GGA-PBEsol gives a (010)-cut slab of Ta2O5 (ditantalum pentoxide) (thickness of about 13 Å, with substitution of the outermost O by S) an average nearest-neighbour interatomic distance of 2.026 Å, a thickness excluding van der Waals radii of 12.96 Å and a distance from a substituent to the closest unsubstituted atom of the slab of 2.232 Å.
r²SCAN gives the (110) facet of InCr2 (I4/mmm) (6.4-Å-thick slab) an average nearest-neighbour interatomic distance of 2.413 Å, a distance between the top and bottom atomic planes of the slab of 5.021 Å and a minimum atomic pair distance r_min of 2.210 Å.
GGA-PBEsol gives the (110) facet of AlCo2Ti (P4/mmm) (4.1-Å-thick slab) an average nearest-neighbour interatomic distance of 2.394 Å, a distance between the top and bottom atomic planes of the slab of 2.394 Å and a minimum atomic pair distance r_min of 2.374 Å.
r²SCAN predicts that the (001) surface of rock-salt YAs (Fm-3m) (5.7 Å film) has an average nearest-neighbour interatomic distance of 2.865 Å, a distance between the top and bottom atomic planes of the slab of 3.063 Å and a minimum atomic pair distance r_min of 2.865 Å.